Q: What does HSE06-D3(BJ)//r2SCAN+rVV10 with a ωB97M-V cluster correction give for the etch step (*Si)3Si• + SF4(g) → (*Si)3SiF + SF3(g) (the dangling bond taking F from SF4) on hydrogen-terminated silicon (111) with one Si-H bond per top-layer atom (1.15 nm² cell) (remark: not checked against measurements)?
A: The energy change on adsorption of the intact reactant (negative if bound) is -0.29 eV.

Task: estimate the rev-vdW-DF2//r2SCAN+rVV10 result for the reaction O-SiH2(NEt2)* + O → O-SiH(NEt2)* + OH (hydrogen abstraction by a radical; following O-H* + SiH2(NEt2)2 → O-SiH2(NEt2)* + HNEt2; the grafted Si is bonded to one O of the surface) on hydroxylated (101) surface of α-cristobalite SiO₂, 4.9 OH nm⁻², all single silanols (1.63 nm² cell) (remark: not checked against measurements).
Answer: energy of adsorption before reaction, with negative values for bound states -0.20 eV and overall reaction energy, from separated reactants to separated products -0.64 eV